{"compound": "Si", "system": "N at an interstitial site next to a substitutional C dopant (N(i)–C(Si)), charge +1, Cs symmetry, local vibrational mode: the 4th highest of 5", "method": "DFT (r2SCAN)", "fraction of the mode's kinetic energy localized on the defect's C atom": 0.72, "mode KE fraction on one Si (1.69 Å from defect N)": 0.06, "kinetic energy fraction of the mode localized on the larger contributor of the 2 Si neighbors at 2.02 Å from the defect C": 0.04, "fraction of the mode's kinetic energy on a Si atom 2.02 Å from the defect's C atom (smaller fraction of 2 such atoms)": 0.04, "mode KE fraction on one Si (2.05 Å from defect C)": 0.04, "fraction of the mode's kinetic energy localized on the defect's N atom": 0.02}
{"compound": "4H-SiC", "system": "N at an interstitial site (N(i)), 4H polytype, charge +1, C1 but nearly Cs symmetry, local vibrational mode: the 3rd highest of 3, in a phonon gap", "method": "DFT (r2SCAN)", "fraction of the mode's kinetic energy localized on the defect's N atom": 0.17, "mode KE fraction on one C (1.32 Å from defect N)": 0.15, "mode KE fraction on one Si (1.74 Å from defect N)": 0.11, "fraction of the mode's kinetic energy on a nearby Si atom (larger contribution of 2 such atoms)": 0.09, "fractional contribution of a nearby silicon atom to the kinetic energy of the mode (lesser of 2 such contributions)": 0.09, "mode KE fraction on one Si (1.76 Å from defect N)": 0.08}
{"compound": "alpha-quartz SiO2", "space_group": "P3221", "system": "As on Si's site next to interstitial H, charge 0, C1 symmetry, local vibrational mode: the highest of 4, mainly a stretch of O-H", "method": "DFT (r2SCAN)", "fraction of the mode's kinetic energy localized on the defect's H atom": 0.94, "fractional contribution to the kinetic energy of the mode from one oxygen atom located 0.97 Å from the defect hydrogen": 0.06, "tilt of the defect H atom's oscillation direction away from the c-axis [deg]": 38}
{"compound": "baddeleyite-type HfO2", "system": "N at an interstitial site next to a Si dopant on a Hf site (N(i)–Si(Hf)), charge -1, at a 4-fold site of O, C1 symmetry, local vibrational mode: the 2nd highest of 4", "method": "DFT (r2SCAN)", "fraction of the mode's kinetic energy on an O atom 1.65 Å from the defect's Si (larger fraction of 2 such atoms)": 0.40, "fraction of the mode's kinetic energy localized on the defect's Si atom": 0.27, "mode kinetic energy fraction on O at 1.65 Å from the defect Si atom (lower value of 2 such neighbors)": 0.19, "fractional contribution to the kinetic energy of the mode from one oxygen atom located 1.45 Å from the defect nitrogen": 0.02, "fraction of the mode's kinetic energy localized on the defect's N atom": 0.02}
{"compound": "GaN", "system": "H at an interstitial site next to a N-site vacancy (H(i)–V(N)), charge 0, Cs symmetry, local vibrational mode: the highest of 3, an asymmetric Ga-H-Ga stretch", "method": "DFT (r2SCAN)", "fraction of the mode's kinetic energy localized on the defect's H atom": 0.98, "tilt of the defect H atom's oscillation direction away from the c-axis [deg]": 89}
{"compound": "beta-Si3N4", "system": "Ti dopant on a Si site next to a B dopant on a Si site (Ti(Si)–B(Si)), charge -1, Cs symmetry, local vibrational mode: the highest of 3, mostly of atoms other than the defect's B, in a phonon gap", "method": "DFT (r2SCAN)", "fractional contribution to the kinetic energy of the mode from one nitrogen atom located 1.61 Å from the defect boron": 0.03}
{"compound": "alpha-Al2O3", "space_group": "R-3c, rhombohedral", "system": "H at an interstitial site next to a N dopant on an O site (H(i)–N(O)), charge 0, C1 symmetry, local vibrational mode: the highest of 3, mainly a stretch of N-H", "method": "DFT (r2SCAN)", "fraction of the mode's kinetic energy localized on the defect's H atom": 0.94, "fraction of the mode's kinetic energy localized on the defect's N atom": 0.06, "tilt of the defect H atom's oscillation direction away from the c-axis [deg]": 45}
{"compound": "GaAs", "system": "C dopant on an As site next to antisite As on the Ga sublattice (C(As)–As(Ga)), charge -1, C3v symmetry, local vibrational mode: the 2nd highest of 2", "method": "DFT (r2SCAN)", "remark": "the cell may be too small", "fraction of the mode's kinetic energy localized on the defect's C atom": 0.95, "vibration angle of the defect's C atom from a ⟨111⟩ direction [deg]": 0}
{"compound": "InGaZnO4", "space_group": "P2/m", "system": "N on O's site, Ga and Zn ordered in rows, charge +4, C1 symmetry, local vibrational mode: the highest of 3 found about its light atoms", "method": "DFT (r2SCAN)", "remark": "further local modes may be missing", "fraction of the mode's kinetic energy localized on the defect's N atom": 0.61, "fractional contribution to the kinetic energy of the mode from one oxygen atom located 1.35 Å from the defect nitrogen": 0.29, "fractional contribution to the kinetic energy of the mode from one oxygen atom located 1.38 Å from the defect nitrogen": 0.09}
{"compound": "Cu2O", "space_group": "Pn-3m", "system": "interstitial H next to interstitial H, charge 0, C1 symmetry, local vibrational mode: the 4th highest of 6 found about its light atoms, a bend or wag of H across its bond to O", "method": "DFT (r2SCAN)", "remark": "the structure may be metastable in r2SCAN; the defect has a further local mode, which wasn't calculated", "fraction of the mode's kinetic energy on the defect H atom nearest to O": 0.94, "fractional contribution to the kinetic energy of the mode from one oxygen atom located 0.98 Å from the defect hydrogen": 0.05, "angular deviation of the atomic motion from ⟨110⟩ for the defect H with the shortest H–O distance [deg]": 14}
{"compound": "MgO", "space_group": "Fm-3m", "system": "interstitial H, charge +1, C3v symmetry, local vibrational mode: the highest of 2, mainly a stretch of O-H", "method": "DFT (r2SCAN)", "fraction of the mode's kinetic energy localized on the defect's H atom": 0.94, "fractional contribution to the kinetic energy of the mode from one oxygen atom located 0.97 Å from the defect hydrogen": 0.06, "vibration angle of the defect's H atom from a ⟨111⟩ direction [deg]": 0}